Within r²SCAN, SrSbAs (space group P3m1) (remark: doubtful) is found to have a Fermi-surface average of v$_F$ of 6.490 10⁵ m/s, a c-axis Drude plasma frequency of 0.964 eV and a c-axis resistivity–mean free path product of 293.5 10⁻¹⁶ Ω m². Zr$_2$MgAl (space group Cmmm) was studied in HSE06 (remark: doubtful), where its Fermi-surface average of v$_F$ equals 3.997 10⁵ m/s. Within r²SCAN, MgGa$_3$ (space group Pm-3m) (remark: doubtful) is found to have a Fermi-surface average of v$_F$ of 12.70 10⁵ m/s. Within OFR2, SrPtSb$_2$ (space group Cmmm) (remark: doubtful) is found to have a Fermi-surface average of v$_F$ of 5.127 10⁵ m/s. Within MS-PBEl, LaIr (space group R-3m) (remark: doubtful) is found to have a Fermi-surface average of v$_F$ of 2.487 10⁵ m/s. Ni$_2$AuIn (space group P4/mmm) was studied in LDA (remark: doubtful), where its Fermi-surface average of v$_F$ equals 4.193 10⁵ m/s. Within r²SCAN, RuCu$_3$ (space group Cmmm) (remark: doubtful) is found to have a Fermi-surface average of v$_F$ of 6.002 10⁵ m/s. Sc$_2$CuGa (space group P4/mmm) was studied in r²SCAN (remark: doubtful), where its Fermi-surface average of v$_F$ equals 3.614 10⁵ m/s.